Q: What does HSE06 (relaxed in HSE06) give for one N atom replacing one O atom in amorphous In-Ga oxide (In:Ga atomic ratio 1:5) (O site, first coordination shell in the undefected structure: 3 Ga at 1.84, 1.85, 2.14 Å) (remark: a learned potential made the glass; not checked against measurements, and a related check on crystals missed; one site in one model)?
A: The E_CBM - E(1+/0) is 1.06 eV, the E_CBM - E(0/1-) is 0.68 eV, the E(1+/1-) - E_VBM is 2.39 eV, the E(1+/0) - E_VBM is 2.20 eV and the E(0/1-) - E_VBM is 2.58 eV.

Task: estimate the HISS result for O_i in a-In-Ga-Zn-O (In:Ga:Zn = 4:2:3) (site whose q = 0 relaxed structure is a peroxide, cation distances 1.91 Å (Zn) and 2.18 Å (In) for one O, 2.22, 2.28 and 2.31 Å (all In) for the other) (remark: a learned potential made the glass; not checked against measurements, and a related check on crystals missed; a single hole may be bound too weakly; one site in one model; a lower form of another sort isn't counted).
Answer: E_CBM - E(0/1-) 1.14 eV, E_CBM - E(1-/2-) 1.89 eV, E(0/1-) - E_VBM 1.91 eV and E(1-/2-) - E_VBM 1.15 eV

Task: estimate the HSE result for interstitial H in amorphous In-Ge oxide (In:Ge = 5:1) (mean over sites) (remark: a learned potential made the glass; not checked against measurements; the RPA puts such levels lower in energy; some of its traps are shallow in r2SCAN, and may ionise in a larger cell).
Answer: E_CBM - E(1+/1-) -0.95 eV and (+1/-1) charge transition level below the conduction band minimum, after any downhill hop in each charge state -0.96 eV

Q: What does r²SCAN give for O_i in a-In-Ga-Zn-O (In:Ga:Zn = 2:1:2) (at a site where it rests at charge 0 as a peroxide ion, with O bonded to Ga at 1.97 Å, In at 2.24 Å, and O bonded to Zn at 1.98 Å, Zn at 2.00 Å, Zn at 2.43 Å) (remark: a learned potential made the glass; not checked against measurements, and a related check on crystals missed; a single hole may be bound too weakly; one site in one model; includes a lasting rearrangement of the glass)?
A: The E_CBM - E(0/1-) is 0.39 eV and the E(0/1-) - E_VBM is 0.72 eV.